First-principles data

| Formula | Space group | Method | ΔE relative to R-3c [meV atom⁻¹] |
|---|---|---|---|
| ilmenite-type LiNbO3 | R-3 | AM05 | -10.61 |
| YAP (YAlO3) | - | DFT (PBE) | -28.99 |